| compound | space group | case | functional | remark | result |
|---|---|---|---|---|---|
| La5Ni2Al3 | Cmcm | - | DFT-r2SCAN | - | bulk modulus B 52 GPa |
| A15 Nb₃Ge(310) surface | Pm-3n | - | DFT-r2SCAN | - | surface energy γ 2.16 J/m² |
| rhombohedral Ga₃Ni₄Si | R3 | neutral nickel vacancy (V_Ni) | DFT-r2SCAN | - | change in net magnetic moment per vacancy 0.00 μ_B |
| monoclinic Hg₁₁Cs₁₂GeSb₁₂Se₃₆ | Cm | - | DFT-HSE06 | - | magnetic moment 0.00 Bohr magnetons per atom |
| tetragonal Ni₄La₃P₄O₂ | I4/mmm | temperature: 1200 | PET-MAD corrected by r2SCAN | - | thermal expansion anisotropy (α_max − α_min along the cell axes) from 300 K to 1200 K in MD with a DFT-corrected potential 16.7 ppm/K |
| tetragonal Y₂PbO₂(105) surface | I4/mmm | - | DFT-r2SCAN | - | work function 3.43 eV |
| monoclinic RuGe₂(20-1) surface | C2/m | - | DFT-r2SCAN | - | r2SCAN E_ads(H₂O, molecular) -0.26 eV |
| orthorhombic GaTi₆Sb | Amm2 | - | DFT-r2SCAN | - | enthalpy of formation -0.38 eV/atom |
| orthorhombic Ni₂W | Immm | - | DFT (LDA) | - | bulk modulus B 299 GPa |
| orthorhombic Pb₂La₅Sb | Pbam | - | r2SCAN+rVV10 | - | D_calc 7.35 g cm⁻³; E_compound − E_competing phases 43 meV/atom; cohesive energy Ec 4.63 eV/atom; D(EF) 0.63 per eV per atom |
| monoclinic ordered ZnSn₁.₈₇₅Ge₀.₁₂₅O₅ | Cm | - | r2SCANh | - | atomic volume 12.8 Å3/atom |
| orthorhombic Mn₂Co₂MgO₈ | Imm2 | - | r2SCAN+U | - | modulus of rigidity (G) 74 GPa; modulus of elasticity in tension 191 GPa |
| tetragonal HgRb₂GeTe₄ | I-42m | - | r2SCAN+rVV10 | - | D_calc 5.69 g cm⁻³; E_compound − E_competing phases -20 meV/atom; cohesive energy Ec 2.70 eV/atom |
| hexagonal Ta₃Bi₂S₆(0001) surface | P6₃/mcm | - | DFT-r2SCAN | - | surface energy γ 0.38 J/m² |
| orthorhombic Zn₂CuGd(010) surface | Cmcm | - | DFT-r2SCAN | on (010), C next to Gd, H to Gd and Zn | CH₄ dissociation barrier relative to the adsorbed molecule at the r2SCAN level 1.00 eV; r2SCAN CH₄(g) dissociative chemisorption barrier 0.801 eV; r2SCAN TS energy for CH₄ dissociation relative to the gas-phase molecule and clean surface 0.80 eV |
| tetragonal BeZn₃Te₄(110) surface | I-42m | against: water | r2SCAN+rVV10 | - | VBM depth below vacuum (semi-local functional) 5.39 eV; semilocal EA 3.10 eV |